DFT results

| crystal | method | remark | distance to the nearest Mg atom at the step's foot [angstrom] | magnitude of the Hirshfeld spin moment at the step's foot [μB] |
|---|---|---|---|---|
| isolated Al adatom at the B-type step (triangular microfacet) on Mg(0001) | r²SCAN+rVV10 | the adatom is metastable, as it's lower once it enters or rearranges the surface | 2.81 | 0.00 |